| Compound | Symmetry | Case | Method | Result |
|---|---|---|---|---|
| CdSnSeTe | Pm, monoclinic | at the lattice parameters of SnGeSeTe | DFT-PBEsol | mean nearest-neighbor separation 2.871 angstrom; first-shell ⟨d⟩ at the Cd site 2.771 angstrom |
| W₂Nb₂S₅TeSe₂ | Pm, monoclinic | under +3.38% shear between [010] and [100] | r2SCAN+D3(BJ) | mean nearest-neighbor separation 2.467 angstrom; shortest S–neighbor distance in the first coordination shell 2.403 angstrom; maximum distance from S to its first-shell neighbors 2.447 angstrom |
| In₃Sc₂YN₆ | C2/m, monoclinic | (010)-plane biaxial strain: +1.5%, cell clamped out of plane | DFT-PBEsol | mean nearest-neighbor separation 2.286 angstrom; shortest Y–neighbor distance in the first coordination shell 2.341 angstrom; maximum distance from Y to its first-shell neighbors 2.423 angstrom |
| NaCl-type tin antimonide | - | (001)-plane biaxial strain: +3%, cell clamped out of plane | DFT-r2SCAN | mean nearest-neighbor separation 3.071 angstrom; shortest Sb–neighbor distance in the first coordination shell 3.071 angstrom; maximum distance from Sb to its first-shell neighbors 3.163 angstrom |
| InSc₄N₅ | R3̄m, rhombohedral | under +1.12% shear between [0001] and [11̄00] | DFT-PBEsol | mean nearest-neighbor separation 2.233 angstrom; shortest In–neighbor distance in the first coordination shell 2.281 angstrom; maximum distance from In to its first-shell neighbors 2.313 angstrom |
| In₂Cd₂O₅ | P3̄m1, trigonal | at the lattice parameters of Cd₂Au₂O₅ | PBE+D3(BJ) | mean nearest-neighbor separation 2.245 angstrom; ⟨dNN⟩ (In site, 6-fold coordination) 2.260 angstrom |
| IrCo2 | Immm | +4.5% biaxial strain in the (010) plane, other dimensions held | DFT-PBE | mean nearest-neighbor separation 2.608 angstrom; shortest Co–neighbor distance in the first coordination shell 2.593 angstrom; maximum distance from Co to its first-shell neighbors 2.745 angstrom |
| GaBi₂SbTe₆ | - | nanosheet | DFT-r2SCAN | mean nearest-neighbor separation 2.912 angstrom; thickness excluding van der Waals radii 7.641 angstrom; lattice constant a 4.238 angstrom; unit-cell parameter b 7.534 angstrom; ⟨dNN⟩ (Ga site, 6-fold coordination) 3.015 angstrom |
| SiGe | P3m1, trigonal | +1% [11̄00] uniaxial strain, lateral dimensions fixed | DFT (LDA) | mean nearest-neighbor separation 2.380 angstrom; shortest Ge–neighbor distance in the first coordination shell 2.383 angstrom; maximum distance from Ge to its first-shell neighbors 2.448 angstrom |
| ZrSi₂N₄ | R3m, rhombohedral | - | DFT-PBEsol | mean nearest-neighbor separation 1.869 angstrom; lattice constant a 5.744 angstrom; first-shell ⟨d⟩ at the Zr site 2.098 angstrom |
| GaIn₂Sb₃ | P3m1, trigonal | -3% [0001] uniaxial strain, lateral dimensions fixed | DFT-PBEsol | mean nearest-neighbor separation 2.706 angstrom; shortest In–neighbor distance in the first coordination shell 2.768 angstrom; maximum distance from In to its first-shell neighbors 2.778 angstrom |
| rutile titania | P4₂/mnm, tetragonal | under +2.25% shear between [100] and [001] | DFT-PBEsol | mean nearest-neighbor separation 1.936 angstrom; shortest Ti–neighbor distance in the first coordination shell 1.936 angstrom; maximum distance from Ti to its first-shell neighbors 1.978 angstrom |
| GeSi₂O₆ | C222, orthorhombic | (001)-plane biaxial strain: -1.5%, cell clamped out of plane | DFT-PBE | mean nearest-neighbor separation 1.627 angstrom; shortest O–neighbor distance in the first coordination shell 1.609 angstrom; maximum distance from O to its first-shell neighbors 1.734 angstrom |
| SiSn | Pmma, orthorhombic | -3% [010] uniaxial strain, lateral dimensions fixed | DFT (LDA) | mean nearest-neighbor separation 2.471 angstrom; shortest Si–neighbor distance in the first coordination shell 2.402 angstrom; maximum distance from Si to its first-shell neighbors 2.540 angstrom |
| Al4Se3S | P3m1 | +3% biaxial strain in the (0001) plane, other dimensions held | PBE+D3(BJ) | mean nearest-neighbor separation 2.451 angstrom; shortest S–neighbor distance in the first coordination shell 2.388 angstrom; maximum distance from S to its first-shell neighbors 2.388 angstrom |
| Ru₂LuSi₂ | I4/mmm, tetragonal | at the lattice parameters of LaRu₂Si₂ | DFT-PBEsol | mean nearest-neighbor separation 2.561 angstrom; ⟨dNN⟩ (Lu site, 18-fold coordination) 3.282 angstrom |